According to DFT (r2SCAN), Li2NiCuH6 in Fm-3m, No. 225 has a net magnetic moment μ of 0.00 Bohr magnetons per atom.

At the r2SCAN+U level, Fe2O3 in Imma, No. 74 shows a net magnetic moment μ of 0.50 Bohr magnetons per atom. In experiments on Fe2O3 (γ (cubic, spinel type), Fd-3m), the saturation moment per atom is 0.478 μB (at saturation).